crystal & symmetry & theory & remark & result \\
\hline
CaAuAs & P6$_3$/mmc, no. 194 & r²SCAN + SOC & The undoped crystal's own electrons and holes change the coefficient by 10 μV/K or more up to 10²⁰ per cm³ at 300 K, up to 10²⁰ at 600 K and up to 10²⁰ at 900 K, and the second set's often at heavier doping and lower temperature too. Those values hang on the overlap, and on giving electrons and holes the same relaxation time. r2SCAN can close a real gap & undoped thermopower S at 300 K with relaxation time inversely proportional to the DOS 10 μV/K; undoped thermopower S at 600 K with relaxation time inversely proportional to the DOS 3 μV/K; undoped thermopower S at 900 K with relaxation time inversely proportional to the DOS 3 μV/K \\
IrAsS4 & C2/m & HSE06 + SOC & - & undoped thermopower S at 600 K with relaxation time inversely proportional to the DOS -760 μV/K; undoped thermopower S at 900 K with relaxation time inversely proportional to the DOS -503 μV/K \\
AgIn3P2Se2 & P-4m2 & r²SCAN + SOC & The undoped crystal's own electrons and holes change the coefficient by 10 μV/K or more up to 10¹⁸ per cm³ at 600 K and up to 10¹⁹ at 900 K, and the second set's often at heavier doping and lower temperature too. Those values, of which some even have their sign reversed, hang on the gap, and on giving electrons and holes the same relaxation time. r2SCAN usually makes a gap too narrow. HSE06 gives these bands a gap of 0.92 eV & undoped thermopower S at 300 K with relaxation time inversely proportional to the DOS -709 μV/K; undoped thermopower S at 600 K with relaxation time inversely proportional to the DOS -321 μV/K; undoped thermopower S at 900 K with relaxation time inversely proportional to the DOS -198 μV/K \\
In$_2$S$_5$ & Cc, no. 9 & r²SCAN + SOC & - & undoped thermopower S at 900 K with relaxation time inversely proportional to the DOS -788 μV/K \\
HoAuSn & F-43m, no. 216 & HSE & - & undoped thermopower S at 300 K with relaxation time inversely proportional to the DOS 60 μV/K; undoped thermopower S at 600 K with relaxation time inversely proportional to the DOS 28 μV/K; undoped thermopower S at 900 K with relaxation time inversely proportional to the DOS 18 μV/K \\
Ag$_2$AlBO$_4$ & I-4, no. 82 & r²SCAN + SOC & The undoped crystal's own electrons and holes change the coefficient by 10 μV/K or more up to 10¹⁸ per cm³ at 900 K, and the second set's often at heavier doping and lower temperature too. Those values hang on the gap, and on giving electrons and holes the same relaxation time. r2SCAN usually makes a gap too narrow. HSE06 gives these bands a gap of 2.44 eV; The holes are so heavy that they may hop rather than move in bands, which the calculation assumes & undoped thermopower S at 900 K with relaxation time inversely proportional to the DOS -649 μV/K \\
Ba$_4$RhSbO$_8$ & Cmmm, no. 65 & r²SCAN + SOC & The undoped crystal's own electrons and holes change the coefficient by 10 μV/K or more up to 10¹⁹ per cm³ at 600 K and up to 10²⁰ at 900 K, and the second set's often at heavier doping and lower temperature too. Those values, of which some even have their sign reversed, hang on the gap, and on giving electrons and holes the same relaxation time. r2SCAN usually makes a gap too narrow. HSE06 gives these bands a gap of 1.84 eV & undoped thermopower S at 300 K with relaxation time inversely proportional to the DOS -757 μV/K; undoped thermopower S at 600 K with relaxation time inversely proportional to the DOS -492 μV/K; undoped thermopower S at 900 K with relaxation time inversely proportional to the DOS -364 μV/K \\
Ta2NiRuSn2 & I-42d & r²SCAN + SOC & The undoped crystal's own electrons and holes change the coefficient by 10 μV/K or more up to 10¹⁹ per cm³ at 600 K and up to 10²⁰ at 900 K, and the second set's often at heavier doping and lower temperature too. Those values, of which some even have their sign reversed, hang on the gap, and on giving electrons and holes the same relaxation time. HSE06 gives these bands a gap of 0.64 eV & undoped thermopower S at 300 K with relaxation time inversely proportional to the DOS 389 μV/K; undoped thermopower S at 600 K with relaxation time inversely proportional to the DOS 147 μV/K; undoped thermopower S at 900 K with relaxation time inversely proportional to the DOS 3 μV/K \\